[r²SCAN with a full core hole] melt-quenched amorphous InGaZnO4 (quench rate 3 K/ps), O atom (neighbours Ga at 1.93 Å (which has 4 O), In at 2.11 Å (5 O), In at 2.20 Å (5 O)), defect-free, quenched sample 6, 1 eV broadening, energy scale calibrated to ZnO's measured peak (remark: not checked against measurements; a learned potential made the glass): oxygen K-edge photoabsorption cross section at peak 1 of 5 = 0.76 Mb, σ_peak (O K-edge, 2nd of 5 peaks) = 0.68 Mb, absolute height of the 3rd of 5 oxygen K-edge absorption peaks = 0.88 Mb, O K-edge absorption cross section at the 4th of 5 peaks = 0.76 Mb, O K-edge absorption cross section at the 5th of 5 peaks = 0.39 Mb
[r²SCAN with half a core hole] amorphous GaZnO_x (Ga/Zn = 2/1), O atom (neighbours Ga at 1.87 Å (which has 4 O), Ga at 1.91 Å (4 O), Zn at 2.02 Å (4 O)), defect-free, quenched sample 8, 1 eV broadening, energy scale calibrated to ZnO's measured peak (remark: not checked against measurements; a learned potential made the glass): oxygen K-edge photoabsorption cross section at peak 1 of 3 = 1.13 Mb, σ_peak (O K-edge, 2nd of 3 peaks) = 1.17 Mb, absolute height of the 3rd of 3 oxygen K-edge absorption peaks = 0.58 Mb